compound; symmetry; functional; result
tetragonal Pd2CuAg; #123; r2SCAN+rVV10; "shear modulus 45 GPa; E 125 GPa"
trigonal TeSe3; #152; r2SCAN+rVV10; "volumetric mass density 5.26 g cm⁻³; E_hull (compound itself excluded from the hull) 33 meV atom⁻¹; cohesive energy per atom 2.63 eV/atom"
hexagonal Be3VN3; #187; r2SCAN meta-GGA; E_f -1.21 eV/atom
monoclinic KLa6Hf10Se6S20(001) surface; #12; r2SCAN meta-GGA; surface energy per unit area 0.10 J/m^2
tetragonal TlHf3Te2; #123; r2SCAN+rVV10; magnetization M 0.00 μ_B/atom
WIr4Pb; I4/mmm; r2SCAN meta-GGA; "mean specific surface energy of the Wulff polyhedron 0.70 J/m^2; fraction of the Wulff shape covered by the predominant {hkl} family 78 %; flatness of the Wulff polyhedron 7.34; elongation of the Wulff shape 1; sphericity of the equilibrium crystal shape 0.53; E_f of a 5 nm nanoparticle 0.048 eV/atom"
cubic Sc6Rh16Si7; #225; r2SCAN meta-GGA; mean atomic volume 14.7 Å³/atom
monoclinic yttrium oxybromide; #12; r2SCAN meta-GGA; calculated Eg^dir 4.22 eV